## rhombohedral Cd3Zn4Se7 [R3, #146], neutral v_Se (next to 1 Cd and 3 Zn), relative to the pure elements, supercell of 28 atoms
PBEsol results
defect formation energy: 3.12 eV

## tetragonal PdCu3 [I4/mmm, #139], (100) slab, 9.2 Å thick
r2SCAN+SOC results
remark: doubtful: it includes the strain energy of another functional's geometry
surface energy σ: 1.72 J/m2

## monoclinic Al4N3P [Pm, #6]
HSE06 results
computed widest band gap in the vicinity of the Fermi level: 1.428 eV
computed ε(lowest unoccupied) − ε(highest occupied): 1.428 eV

## Sc6Sn2O, (0001) thin film, ca. 10 Å thick, in the ordered crystal's own setting
optB88-vdW results
mean density of states in a window of roughly ±0.2 eV centred on EF: 1.333 states/eV per atom

## monoclinic Mg2Cd4S4TeSe [Cm, #8]
PBE0-1/3 results
V/N: 26.4 Å^3/atom

## A-type Y2O3 [P-3m1], (10-11) surface, 22.1 Å film
PBEsol results
conduction band minimum below the vacuum level: 1.29 eV
measured: Y2O3 (Ia-3): electron affinity 1.84 eV

## Ag2Zn3Ga2 [C2/m], (100) surface, 4.3 Å film
r2SCAN+SOC results
WF: 4.28 eV

## Cd3Zn2SeTe2S2 [Pm]
PBEsol results
density: 5.402 g/cc
average nearest-neighbor distance ⟨dNN⟩: 2.507 Å
a: 7.281 Å
b-axis lattice constant: 4.227 Å
c-axis length: 17.46 Å
conventional unit cell angle β: 97.67 °